| compound | space group | method | remark | result |
|---|---|---|---|---|
| Mo2WTaS8 | P3m1 | r2SCAN+D3(BJ) | - | formation energy per atom -1.09 eV/atom |
| PbK3Se3 | C2/m | DFT-PBEsol | doubtful | reciprocal of the direction-averaged inverse hole effective mass 0.615 mₑ |